ZnPuCl₆ (P-31m, #162) by r²SCAN+rVV10 -> sizes of spin moments (with spin-orbit coupling, Pu) 3.68 μB, net spin moment (with spin-orbit coupling) 3.85 μB per formula unit
Ca₄RhN (C2/c, #15) by r2SCAN -> interband ε2 (3 eV) 6.2, interband ε2 (5 eV) 3.7
Ag₂HfS₃ (C2/m, #12) by r2SCAN -> electron density of states mass 4.1 m_e, effective density of conduction states at 300 K 2.1e+20 per cm³, distance to the next conduction band 0.10 eV, hole mass 0.67 m_e, hole density of states mass 1.1 m_e, effective density of valence states at 300 K 2.8e+19 per cm³
EuMgCdAs₂ (P3m1, #156) by r2SCAN -> mean Bader charge (Eu) 1.38 e, mean Bader charge (Mg) 1.60 e, mean Bader charge (Cd) 0.38 e, mean Bader charge (As) -1.68 e
CoFe₃Cr₂(PO₄)₆ (R3, #146) by r²SCAN+U -> magnetisation 0.028 T
cubic double perovskite lead magnesium tungstate by r2SCAN -> bulk over shear modulus 2.04, longitudinal sound speed 5.08 km/s, transverse sound speed 2.76 km/s, mean sound speed 3.08 km/s, Debye temperature 394 K, minimum lattice thermal conductivity 1.1 W/(m K)
Dy₃Sc₂S₇ (C2/m, #12) by r2SCAN -> interband ε2 (3 eV) 0.97, interband ε2 (5 eV) 7.9
Sr₄PbCl₁₀ (I4/m, #87) by r²SCAN shifted to the HSE06 gap+SOC -> onset of direct absorption at 1 per μm 4.88 eV, theoretical onset above band gap 0.16 eV, onset of direct absorption at 10 per μm 4.88 eV, direct absorption at 589 nm 0.00 per μm, efficiency of an ideal solar cell 0.5 μm thick by direct absorption 0.0 %
Tb2Al3Si2 (C2/m) by r2SCAN -> mean Bader basin volume (Tb) 17.4 Å³, mean Bader basin volume (Al) 16.3 Å³, mean Bader basin volume (Si) 24.9 Å³
MnPd₅Ag₂ (I4/mmm, #139) by r2SCAN -> nearest neighbours (Mn–Pd) 2.74 Å, nearest neighbours (Pd–Pd) 2.74 Å, nearest neighbours (Ag–Ag) 2.80 Å
MgTi2Mo (P4/mmm) by r2SCAN -> volume 17.7 Å³/atom
C₁₄H₁₄ClN₃O (P-1, #2) by HSE06 -> theoretical band gap 4.48 eV
CeAuSn (P6₃/mmc, #194) by r2SCAN -> largest spin moment within a sphere 1.08 μB, best other order less best altermagnet -1.0 meV per magnetic atom
Y₂Te₄SO₁₄ (P-1, #2) by r2SCAN -> mean Bader charge (Y) 2.34 e, mean Bader charge (Te) 2.43 e, mean Bader charge (S) 4.08 e, mean Bader charge (O) -1.32 e
Rb5KO3 (P2/m) by r²SCAN+rVV10 -> energy above hull 7 meV/atom, cohesive energy 2.65 eV/atom, density 3.90 g/cm³
CuZn₅Ga (C2/c, #15) by r2SCAN -> electrons per atom (filled shells, Cu 3d) 9.8, band centre from the Fermi level (filled shells, Cu 3d) -3.46 eV, electrons per atom (filled shells, Zn 3d) 10, band centre from the Fermi level (filled shells, Zn 3d) -7.81 eV, electrons per atom (filled shells, Ga 4s) 1.4, band centre from the Fermi level (filled shells, Ga 4s) -6.35 eV